First-principles data

With r2SCAN, we obtain for Ag6 Al2 Ga3 (space group R-3m) an interband contribution to ε2 at 0.5 eV of 104, an interband contribution to ε2 at 0.75 eV of 50, an interband contribution to ε2 at 1 eV of 33, an interband contribution to ε2 at 1.25 eV of 23, an interband contribution to ε2 at 1.5 eV of 18 and an interband contribution to ε2 at 2 eV of 18.
With r²SCAN+rVV10, we obtain for elemental bismuth-II an interband contribution to ε2 at 3 eV of 7.9 and an interband contribution to ε2 at 5 eV of 3.6.
With r2SCAN, we obtain for La2Pd2Pt5Sb (space group P4/mbm) an interband contribution to ε2 at 3 eV of 15 and an interband contribution to ε2 at 5 eV of 9.9.
Calculations on K2 Na3 Pb1 (space group R-3m) with r2SCAN yield an interband contribution to ε2 at 3 eV of 3.0 and an interband contribution to ε2 at 5 eV of 1.3.